compound	symmetry	system	method	result	observed
Ba$_{2}$CuO$_{2}$Se	P4/mmm, #123	-	GGA-PBE	cell length a 4.076 Å; length of lattice vector c 7.608 Å	-
beta-brass (CuZn)	-	Al-on-Zn substitution, 1 of 16 replaced	GGA-PBE	cell length a 2.959 Å; average distance from the dopant site to its 8 nearest neighbors 2.557 Å; relative change in volume per atom 0.149 %	-
YSc3AlN5	Cm	C substituting for N (next to 4 Sc and 2 Y), 1 in 15	r²SCAN	cell length a 10.60 Å; length of lattice vector b 3.207 Å; length of lattice vector c 7.875 Å; average distance from the dopant site to its 6 nearest neighbors 2.321 Å; relative change in volume per atom 0.805 %	-
Pr$_{2}$O$_{2}$Se	P$\bar{3}$m1, #164	-	GGA-PBEsol	cell length a 3.912 Å; length of lattice vector c 6.927 Å; ρ 7.106 g/cm3; average nearest-neighbor distance ⟨d$_{NN}$⟩ 2.470 Å; shortest nearest-neighbor distance 2.334 Å	a = 4.009, c = 7.031 Å (hexagonal La2O3 type), density 6.65 g/cm³ (hexagonal)
ordered Al$_{0.25}$Ga$_{0.75}$P	P$\bar{4}$3m, #215	Si-on-Al substitution, 1 of 4 replaced	GGA-PBEsol	cell length a 5.427 Å; average distance from the dopant site to its 4 nearest neighbors 2.275 Å; relative change in volume per atom -1.006 %	-
RuRh	R$\bar{3}$m, #166	-	GGA-PBEsol	cell length a 2.662 Å; length of lattice vector c 13.11 Å	-
zinc-blende AlP	F-43m	-	GGA-PBE	cell length a 5.511 Å; ρ 2.299 g/cm3; average nearest-neighbor distance ⟨d$_{NN}$⟩ 2.387 Å; shortest nearest-neighbor distance 2.387 Å	a = 5.451 Å (sphalerite, 298 K), density 2.4 g/cm³ (cubic, 300 K)
Ge$_{2}$InSbSe$_{5}$	P3m1, #156	Si-on-Sb substitution, 1 of 4 replaced	rev-vdW-DF2	cell length a 3.952 Å; length of lattice vector c 16.43 Å; average distance from the dopant site to its 6 nearest neighbors 2.800 Å; relative change in volume per atom -0.993 %	-
MnB$_{2}$	P6/mmm, #191	Mo-on-Mn substitution, 1 of 8 replaced	GGA-PBEsol	cell length a 2.996 Å; length of lattice vector c 2.943 Å; average distance from the dopant site to its 12 nearest neighbors 2.307 Å; relative change in volume per atom 2.727 %	-
ordered MoS$_{0.25}$Te$_{1.75}$	P3m1, #156	Cl-on-Te substitution (site 1 of 7), 14.3% Cl-doped	rev-vdW-DF2	cell length a 3.443 Å; length of lattice vector c 27.55 Å; average distance from the dopant site to its 3 nearest neighbors 2.613 Å; relative change in volume per atom -2.959 %	-
LaY$_{3}$Se$_{4}$	Pm$\bar{3}$m, #221	Sr-on-La substitution, 1 of 4 replaced	r²SCAN	cell length a 5.862 Å; average distance from the dopant site to its 6 nearest neighbors 2.916 Å; relative change in volume per atom 0.258 %	-
HfO$_{2}$	P4$_{2}$/nmc, #137	-	GGA-PBE	cell length a 3.605 Å; length of lattice vector c 5.229 Å; ρ 10.29 g/cm3; average nearest-neighbor distance ⟨d$_{NN}$⟩ 2.081 Å; shortest nearest-neighbor distance 2.081 Å	HfO2 (phase not stated): density 10.01 g/cm³
TaVSi4	F222	-	GGA-PBE	cell length a 4.680 Å; length of lattice vector b 8.301 Å; length of lattice vector c 8.572 Å; ρ 6.865 g/cm3; average nearest-neighbor distance ⟨d$_{NN}$⟩ 2.517 Å; average distance between Ta and its 10 nearest neighbours 2.670 Å	-
ordered NiHf$_{0.5}$Ti$_{0.5}$O$_{3}$	R3, #146	Cr-on-Ni substitution (site 1 of 2), 1 of 8 replaced	GGA-PBEsol	cell length a 5.141 Å; length of lattice vector c 13.63 Å; average distance from the dopant site to its 6 nearest neighbors 1.999 Å; relative change in volume per atom 0.274 %	-
ordered Sn$_{0.5}$Si$_{0.5}$O$_{2}$	I$\bar{4}$, #82	-	GGA-PBEsol	cell length a 5.252 Å; length of lattice vector c 7.740 Å; ρ 3.279 g/cm3; average nearest-neighbor distance ⟨d$_{NN}$⟩ 1.692 Å; shortest nearest-neighbor distance 1.643 Å	-
TiSn$_{2}$S$_{6}$	P$\bar{3}$m1, #164	Sb-on-Ti substitution, 1 of 4 replaced	PBE+D3(BJ)	cell length a 3.616 Å; length of lattice vector c 17.15 Å; average distance from the dopant site to its 6 nearest neighbors 2.582 Å; relative change in volume per atom 1.754 %	-